{"formula": "Ru(0001) (clean surface)", "case": "reaction HfCl4 → HfCl3* + Cl* at a full inhibitor layer of butylphosphonic acid (bound by BuPO3H2 → PC4H10O3* + ½ H2; 5.7 per nm²), in-plane cell area 1.57 nm², pressure of the gas 10 Pa", "xc": "transition-state theory on optB88-vdW//r2SCAN+rVV10", "remark": "not checked against measurements; a higher saddle may lie on the way; an inhibitor lifts off the surface, over an unknown barrier; from a constrained structure, not a true saddle; includes a rearrangement of the surface; the inhibitors move aside, over an unknown barrier; the reference layer relaxed to a lower form; with estimated vibrations", "lg(k/s⁻¹) for the reaction starting from the adsorbed state, 250 °C": -10.7}
{"formula": "amorphous HfO2 with 6.7 OH per nm²", "case": "reaction O-H* + Hf(MeCp)2Me2 → O-Hf(MeCp)2Me* + CH4 (Hf(MeCp)2Me2 = dimethylbis(methylcyclopentadienyl)hafnium) at a full inhibitor layer of aniline (bound by aniline + OH* → C6H6N* + H2O; 4.2 per nm²), 1.19 nm² cell, gas at 10 Pa", "xc": "transition-state theory on rev-vdW-DF2//r2SCAN+rVV10", "remark": "not checked against measurements; crowded by its periodic images; from a constrained structure, not a true saddle; one patch of a glass that a learned potential made; with estimated vibrations", "lg(k/s⁻¹) for the reaction starting from the adsorbed state, 250 °C": -38.3}
{"formula": "W(110) (clean surface)", "case": "reaction [C2H3O2]* + Zr(NMe2)4 → NMe2* + [C2H3O2]Zr(NMe2)3* (Zr(NMe2)4 = tetrakis(dimethylamido)zirconium) at a full inhibitor layer of acetic acid (bound by AcOH → C2H3O2* + ½ H2; 7.4 per nm²), in-plane cell area 1.48 nm², pressure of the gas 10 Pa", "xc": "transition-state theory on rev-vdW-DF2//r2SCAN+rVV10", "remark": "not checked against measurements; from a constrained structure, not a true saddle; with estimated vibrations", "lg(k/s⁻¹) for the reaction starting from the adsorbed state, 250 °C": -63.2}
{"formula": "amorphous Al2O3 with 7.2 OH per nm²", "case": "reaction O-[C3H9Si]* + MoCp2H2 → O-MoH(C5H5)2* + [C3H9Si]H (MoCp2H2 = bis(cyclopentadienyl)dihydridomolybdenum) at a full inhibitor layer of (dimethylamino)trimethylsilane (bound by SiMe3(NMe2) + H* → SiC3H9* + C2H7N; 2.7 per nm²), less one molecule per cell,, 1.11 nm² cell, gas at 10 Pa", "xc": "transition-state theory on optB88-vdW//r2SCAN+rVV10", "remark": "not checked against measurements; from a constrained structure, not a true saddle; one patch of a glass that a learned potential made; the slab has a lower form; with estimated vibrations", "lg(k/s⁻¹) for the reaction starting from the adsorbed state, 250 °C": -18.0}
{"formula": "hydroxylated (-111) surface of monoclinic ZrO2, with 4.5 bridging OH groups per nm²", "case": "reaction O-[C3H9Si]* + Ru(EtCp)2 → O-Ru(EtCp)* + [C3H9Si]EtCp (Ru(EtCp)2 = bis(ethylcyclopentadienyl)ruthenium) at a full inhibitor layer of (dimethylamino)trimethylsilane (bound by SiMe3(NMe2) + H* → SiC3H9* + C2H7N; 3.0 per nm²), in-plane cell area 1.33 nm², pressure of the gas 10 Pa", "xc": "transition-state theory on ωB97M-V//r2SCAN+rVV10", "remark": "not checked against measurements; from a constrained structure, not a true saddle; with estimated vibrations", "lg(k/s⁻¹) for the reaction starting from the adsorbed state, 250 °C": -52.5}
{"formula": "amorphous SiO2 with 4.1 OH per nm²", "case": "reaction O-[C5H15N2Si]* + MoCl5 → O-MoCl4* + [C5H15N2Si]Cl at a full inhibitor layer of tris(dimethylamino)(methyl)silane (bound by SiMe(NMe2)3 + H* → SiC5H15N2* + C2H7N; 1.4 per nm²), less one molecule per cell,, 1.45 nm² cell, gas at 10 Pa", "xc": "transition-state theory on optB88-vdW//r2SCAN+rVV10", "remark": "not checked against measurements; one patch of a glass that a learned potential made; the slab has a lower form; with estimated vibrations", "lg(k/s⁻¹) for the reaction starting from the adsorbed state, 400 °C": -10.1}
{"formula": "amorphous Si3N4 surface with 4.3 NH2 nm⁻² and 4.3 NH nm⁻²", "case": "reaction Mo(CO)6 → MoC6O6(NH2)* (in which the surface's Si-N bond parts, with what it took from the surface in brackets) at a full inhibitor layer of benzenethiol (bound by PhSH + NH2* → C6H5S* + NH3; 3.4 per nm²), less one molecule per cell,, in-plane cell area 1.16 nm², pressure of the gas 10 Pa", "xc": "transition-state theory on ωB97M-V//r2SCAN+rVV10", "remark": "not checked against measurements; its edge-sharing tetrahedra may be unusually reactive; one patch of a glass that a learned potential made; the slab has a lower form; with estimated vibrations", "lg(k/s⁻¹) for the reaction starting from the adsorbed state, 250 °C": -5.0}
{"formula": "a-TiO2 (4.1 OH/nm²)", "case": "reaction O-H* + Ru(tmm)(CO)3 → O-Ru(CO)3(tmm·H)* (Ru(tmm)(CO)3 = tricarbonyl(trimethylenemethane)ruthenium) at a full inhibitor layer of butylphosphonic acid (bound by BuPO3H2 + OH* → PC4H10O3* + H2O; 3.4 per nm²), in-plane cell area 1.46 nm², pressure of the gas 10 Pa", "xc": "transition-state theory on HSE06-D3(BJ)//r2SCAN+rVV10", "remark": "not checked against measurements; from a constrained structure, not a true saddle; one patch of a glass that a learned potential made; with estimated vibrations", "lg(k/s⁻¹) for the reaction starting from the adsorbed state, 250 °C": -44.6}